| Compound | Symmetry | System | Method | E_vac − E_CBM [eV] |
|---|---|---|---|---|
| GeSiO4 | I41md | (1 1 0) face, 8.6 Å film | HSE06@PBE | 5.10 |